First-principles data

InGaZnO4 (amorphous), Ga atom (bonded to 4 O; to 5 O without the defect; 2.51 Å from the defect) at an O vacancy (charge 0; the missing O was bonded to 3 In and 1 Ga; nearest metals In at 1.5 Å, In at 2.1 Å, Ga at 2.5 Å, In at 2.8 Å and Ga at 3.5 Å) by r²SCAN (remark: not checked against measurements; a learned potential made the glass; with the core hole its sign may differ) → Ga 1s XPS binding energy shift (initial-state approximation) referenced to the mean of all Ga sites in the defect-free film -0.18 eV, initial-state chemical shift of the Ga 1s XPS binding energy from the same atom's defect-free value 0.13 eV
methylated a-SiO2 representing SiOCH, with surface densities of 2.8 nm⁻² for Si-CH3 and 1.4 nm⁻² for OH, reaction O-H* + Ru(EtCp)2 → O-Ru(EtCp)* + EtCpH (Ru(EtCp)2 = bis(ethylcyclopentadienyl)ruthenium) at a full inhibitor layer of octylphosphonic acid (bound by OctPO3H2 + OH* → PC8H18O3* + H2O; 0.7 per nm²), 1.45 nm² slab cell, gas phase at 10 Pa by transition-state theory on rev-vdW-DF2//r²SCAN+rVV10 (remark: not checked against measurements; one patch of a glass that a learned potential made; the slab may have a lower form; with estimated vibrations) → decadic logarithm of the rate coefficient in s⁻¹ for reaction out of the adsorbed state at 250 °C -8.9